DFT results

Within HSE12s, a neutral zinc monovacancy (VZn) (site 3 of 6) in CdZn3S3Te in #156 (48-atom cell) is found to have a calculated E_gap (HOMO-LUMO) of 0.000 eV.